crystal, symmetry, system, theory, remark, result, experiment
Ag3BiSe4, Pc, -, TM, doubtful: it includes the strain energy of another functional's geometry, energy difference ΔE with respect to the I-42m ordered configuration 18.81 meV per atom, -
BaCu4As2, R-3m, +1.6% biaxial strain in the (0001) plane, r²SCAN-L, -, electronic DOS in a window of about ±0.2 eV centered on the Fermi energy 0.198 states/eV per atom, -
LuCdSn2, P4/nmm, -, HISS+SOC, -, calculated E_g 0.00 eV, -
TaV3Au8, Immm, -, HISS, -, electronic DOS in a window of about ±0.4 eV centered on the Fermi energy 0.346 states/eV per atom; spin polarisation near the Fermi level -8.72 %; maximum atom-resolved spin moment 2.794 μB, -
B4NP2As, P3m1, at 2.5 GPa, GFN1-xTB (tight binding), -, mean atomic volume 10.7 Å^3/atom, -
HfZrMo4O16, C2, -1% biaxial strain in the (001) plane, GW (G0W0 from r²SCAN), -, strong-absorption onset (α = 10 μm⁻¹) 4.968 eV; spectral reflectance at 589 nm 14.30 %; real part of the complex refractive index at 589 nm 2.217; imaginary refractive index (589 nm) 0.000; real part of the complex refractive index at 193 nm 2.739; imaginary refractive index (193 nm) 1.407, -
Ni7Pd2, P-31m, -, r2SCAN, -, lattice parameter a 4.440 angstrom; lattice parameter c 6.174 angstrom; density 9.823 g/cc; ⟨d_NN⟩ 2.466 angstrom, -
wurtzite cadmium telluride, P63mc, -, PBEsol, -, harmonic average of the effective mass of holes over crystal directions 0.167 m₀; polycrystalline shear modulus in the Voigt-Reuss-Hill approximation 13.80 GPa; E_Hill 37.28 GPa; elastic modulus C11 60.61 GPa; elastic modulus C12 34.58 GPa, "CdTe (F-43m): hole mass = 0.63 m_e, shear modulus = 14.2 GPa; CdTe (cubic, F-43m): Young's modulus = 36.52 GPa"
CoNi2Li, P4/mmm, -, WC, -, heat of formation 0.05 eV per atom, -
ZnInSiN3, Cc, -, PET-OMAD-S (machine-learned potential), -, min. optical phonon freq. at Γ (imag. as negative) 109.7 cm-1, -
Zr2AuIn3, R-3m, -, SOGGA11, doubtful, real part of the complex refractive index at 589 nm 3.421, -
Bi2CN2O2, P-3m1, -2.4% biaxial strain in the (10-10) plane, PET-OMat-S (machine-learned potential), -, ΔE vs. the undeformed cell 7.726 meV per atom; mean in-plane normal stress in the tension-positive convention -3.367 GPa, -
CaIn2Pb, P4/mmm, -, PET-MAD-S 1.6 (machine-learned potential), without LO-TO splitting, highest Γ-point phonon frequency 174 cm-1, -
TiPt2Al, P4/mmm, -, PBEsol+DMFT, -, highest long-lived on-site d-electron moment in the paramagnetic (PM) phase 0.306 μB; largest instantaneous d-electron local moment 1.644 μB; ratio of the quasiparticle effective mass to the band mass 1.187, -
Rh7Tl, Fm-3m, -, PBEsol, -, min. optical phonon freq. at Γ (imag. as negative) 81.15 cm-1, -
TiNb5NiPt, Pmm2, +1.5% biaxial strain in the (100) plane, HSE06, -, mean atomic volume 16.7 Å^3/atom, -